Computed values

Calculations on tetragonal (P42/nmc) HfO₂ co-doped with 3.12 at.% Al and 3.12 at.% P (cation basis) (stress-free, one quasi-random Hf30AlPO64 cell) with r2SCAN+rVV10 (remark: the tetragonal cell is distorted, and is tetragonal only on average) yield a mean Bader net atomic charge on aluminum of 2.59 e, a mean Bader net atomic charge on hafnium of 2.74 e, a mean Bader net atomic charge on phosphorus of 3.88 e and a mean Bader net atomic charge on oxygen of -1.38 e. With r2SCAN+rVV10, we obtain for polar orthorhombic (Pca21) ZrO₂ with Al on 3.12% of the cation sites and H on 1.56% of the anion sites (stress-free, one quasi-random Zr31AlO63H cell) a mean Bader net atomic charge on aluminum of 2.60 e, a mean Bader net atomic charge on zirconium of 2.69 e, a mean Bader net atomic charge on oxygen of -1.35 e and a mean Bader net atomic charge on hydrogen of -0.60 e. Calculations on zincblende AlN with 8.33% Sb cation substitution (stress-free, one quasi-random Al44Sb4N48 cell) with r2SCAN+rVV10 yield a mean Bader net atomic charge on aluminum of 2.49 e, a mean Bader net atomic charge on antimony of 1.44 e and a mean Bader net atomic charge on nitrogen of -2.40 e. With r2SCAN+rVV10, we obtain for AlN in the wurtzite structure with 25% Mg and 25% Zr cation substitution and sequential dopant filling of adjacent basal planes (stress-free, Al24Mg12Zr12N48 cell) a mean Bader net atomic charge on aluminum of 2.48 e.